| Compound | Symmetry | Case | Theory | Average displacement of first-nearest-neighbor atoms away from the defect site [Å] | Displacement d<sub>max</sub> of the most displaced host atom [Å] |
|---|---|---|---|---|---|
| Al1 N8 Sc7 | Pmmm, No. 47 | neutral Al antisite on the Sc site (Al<sub>Sc</sub>) (site 4 of 4), 32-atom cell | DFT-r2SCAN | -0.070 | 0.090 |
| Ir2 Mo5 Ti1 | P-4m2, No. 115 | neutral missing Ir atom (V<sub>Ir</sub>), 32-atom cell | DFT-r2SCAN | -0.049 | 0.108 |
| Pd13 Pt3 | Amm2, No. 38 | neutral missing Pd atom (V<sub>Pd</sub>) (site 4 of 7), 32-atom cell | DFT-r2SCAN | -0.049 | 0.068 |
| AgPbBr3 | Pm | neutral Pb vacancy, 35-atom cell | DFT-r2SCAN | -0.064 | 0.573 |
| Ag2 Bi1 P1 Sr2 | P3m1, No. 156 | neutral Ag antisite on the Bi site (Ag<sub>Bi</sub>), 24-atom cell | DFT-r2SCAN | -0.094 | 0.111 |
| Fe4 Nb1 Pd1 | F-43m, No. 216 | neutral missing Fe atom (V<sub>Fe</sub>), 24-atom cell | DFT-r2SCAN | -0.127 | 0.157 |
| InGa4BAs6 | P-4m2 | neutral As vacancy (next to 2 B and 2 Ga), 24-atom cell | DFT-r2SCAN | 0.034 | 0.476 |
| Pd7 Rh1 | Fm-3m, No. 225 | neutral missing Pd atom (V<sub>Pd</sub>) (next to 12 Pd), 32-atom cell | DFT-r2SCAN | -0.045 | 0.045 |
| B1 Ga3 N3 P1 | P3m1, No. 156 | neutral missing P atom (V<sub>P</sub>), 32-atom cell | DFT-r2SCAN | 0.692 | 0.699 |
| Al6 Pt2 Ta1 Ti3 | Imm2, No. 44 | neutral missing Ti atom (V<sub>Ti</sub>) (next to 10 Al and 2 Ti), 24-atom cell | DFT-r2SCAN | -0.012 | 0.058 |
| C6 Hf2 Mo1 Ta5 | P1, No. 1 | neutral Mo antisite on the Hf site (Mo<sub>Hf</sub>) (site 2 of 2), 28-atom cell | DFT-r2SCAN | -0.038 | 0.047 |
| Cd3 Hg1 Mg2 S6 | Cm, No. 8 | neutral missing S atom (V<sub>S</sub>) (next to 3 Cd and 1 Mg), 36-atom cell | DFT-HSE06 | -0.073 | 1.188 |
| PtRh2S4 | I41/amd | neutral Pt-on-Rh antisite, 28-atom cell | DFT-r2SCAN | 0.027 | 0.035 |
| Al2 As1 In2 Sb3 | P1, No. 1 | neutral As antisite on the Sb site (As<sub>Sb</sub>) (next to 3 Al and 1 In), 32-atom cell | DFT-HSE06 | -0.143 | 0.154 |
| Nb1 S1 Se7 W3 | Pm, No. 6 | neutral Se antisite on the W site (Se<sub>W</sub>) (site 2 of 3), 24-atom cell | r²SCAN+rVV10 | 0.103 | 0.180 |
| Br4 I2 K2 Te1 | C2/m, No. 12 | neutral missing K atom (V<sub>K</sub>), 36-atom cell | DFT-r2SCAN | 0.086 | 0.241 |